- the gas-phase dissociation HfF(NMe2)3⁻ → Hf(NMe2)3⁻ + F: ωB97M-V//ωB97X-D3(BJ) (remark: not checked against measurements; the ion is at best metastable) ΔE of dissociation at 0 K 6.44 eV
- clean W(110), Mo(CO)6 adsorbed on a full inhibitor layer of hexafluoroacetylacetone (enol) (bound by Hhfac → C5HO2F6* + ½ H2; 2.0 per nm²), in-plane cell area 1.48 nm²: rev-vdW-DF2//r2SCAN+rVV10 (remark: not checked against measurements) adsorption energy of the intact molecule, negative when bound -0.50 eV
- amorphous In-Ga-Zn oxide (In:Ga:Zn = 2:1:2), Zn atom (neighbours O at 1.83, 1.85 and 1.97 Å; nearest metal Zn at 2.66 Å; 2.31 Å from the defect) at an O vacancy (charge +1; the missing O was bonded to 1 In and 3 Zn; nearest metals In at 2.2 Å, Zn at 2.2 Å, Zn at 2.3 Å, Zn at 2.5 Å and Zn at 3.7 Å): r²SCAN (remark: a learned potential made the glass; it may ionize in a larger cell; this form is never the stable one in HSE06) atomic s spin population ρ_s in the PAW sphere 0.001 electrons, p-orbital spin population in the atom's PAW sphere 0.002 electrons, net spin of d character in the atom's projector augmented-wave sphere 0.006 electrons
- amorphous Al2O3 with 7.2 OH per nm², Ru atom (bonded to 8 C) of intact adsorbed RuCpEt(CO)2, coverage 0.90 per nm²: HSE06 ΔSCF on r2SCAN+rVV10 geometries (remark: its lab check passed, but had no case like this; one small patch, and a learned potential made the glass; the surface is metastable, as it has a lower form; its calibration, in a metal, may not carry over; less sure for a transition metal in a compound) Ru 3d5/2 core-electron binding energy (CEBE) from the adsorbate-free substrate's vacuum level on a scale anchored to one measured line 287.18 eV